Simulation summary

Crystal; Symmetry; Functional; Result
ordered W₀.₅Mo₀.₅Te₂; Pmmn; r2SCAN+rVV10; bulk modulus 40 GPa
MgFe₆Sn₆; Immm; DFT (r2SCAN); "density 7.94 g/cm³; energy relative to competing phases 102 meV/atom; E_coh 3.72 eV/atom; Fermi-level density of states 0.28 per eV per atom"